Calculated properties

rev-vdW-DF2 predicts that SiH3OH adsorbed on Mo(110) (remark: some starts fell apart, so it may be short-lived) has a ΔZPE of adsorption of -0.05 eV, a Bader net charge Q_ads of -0.66 e, a work function change upon adsorption at one adsorbate per 1.12 nm² of -0.17 eV and a highest adsorbate normal-mode frequency (harmonic approximation) of 3723 1/cm.
rev-vdW-DF2 gives CH2CHCHCH2/Ru(10-15) a ΔZPE of adsorption of 0.01 eV, a Bader net charge Q_ads of -0.36 e, a work function change upon adsorption at one adsorbate per 1.35 nm² of -0.37 eV and a highest adsorbate normal-mode frequency (harmonic approximation) of 3069 1/cm.
rev-vdW-DF2 predicts that the MoOI adsorbate on a Mo/Si-terminated (110) slab of tetragonal MoSi2 has a ΔZPE of adsorption of 0.05 eV, a Bader net charge Q_ads of -0.68 e, a work function change upon adsorption at one adsorbate per 1.25 nm² of 0.07 eV and a highest adsorbate normal-mode frequency (harmonic approximation) of 725 1/cm.
rev-vdW-DF2 predicts that EtCpH adsorbed on Rh(111) (EtCpH: 1-ethylcyclopentadiene) has a ΔZPE of adsorption of -0.04 eV, a Bader net charge Q_ads of -0.11 e, a work function change upon adsorption at one adsorbate per 1.01 nm² of -1.10 eV and a highest adsorbate normal-mode frequency (harmonic approximation) of 3035 1/cm.
rev-vdW-DF2 gives SiI4/Mo3Si(110) (Si-terminated) (remark: some starts fell apart, so it may be short-lived) a ΔZPE of adsorption of 0 eV, a Bader net charge Q_ads of -0.59 e, a work function change upon adsorption at one adsorbate per 1.35 nm² of 0.30 eV and a highest adsorbate normal-mode frequency (harmonic approximation) of 342 1/cm.
rev-vdW-DF2 gives CF4/Cu(111) a ΔZPE of adsorption of 0.02 eV, a Bader net charge Q_ads of -0.04 e, a work function change upon adsorption at one adsorbate per 0.9 nm² of -0.08 eV and a highest adsorbate normal-mode frequency (harmonic approximation) of 1190 1/cm.
rev-vdW-DF2 predicts that AlH2Cp adsorbed on Al-terminated RuAl(100) has a ΔZPE of adsorption of 0.06 eV, a Bader net charge Q_ads of -0.43 e, a work function change upon adsorption at one adsorbate per 1.07 nm² of 0.09 eV and a highest adsorbate normal-mode frequency (harmonic approximation) of 3126 1/cm.
rev-vdW-DF2 predicts that CH2CO/Ir(111) has a ΔZPE of adsorption of 0.1 eV, a Bader net charge Q_ads of -0.45 e, a work function change upon adsorption at one adsorbate per 1.03 nm² of -0.24 eV and a highest adsorbate normal-mode frequency (harmonic approximation) of 3077 1/cm.